DFT results

With r²SCAN, we obtain for a substitutional Cu impurity at the B site in zinc-blende boron nitride (in its lowest form at each charge) (remark: not checked against measurements) a relaxation volume (charge 0) of 8.8 Å³, a slope of the formation energy with tensile biaxial strain in the (001) plane (charge 0, minimum over orientations) of -383 meV/%, a slope of the formation energy with tensile biaxial strain in the (001) plane (charge 0, maximum over orientations) of -315 meV/%, a slope of the formation energy with tensile strain under uniaxial stress along [110] (charge 0, minimum over orientations) of -247 meV/% and a slope of the formation energy with tensile strain under uniaxial stress along [110] (charge 0, maximum over orientations) of -138 meV/%.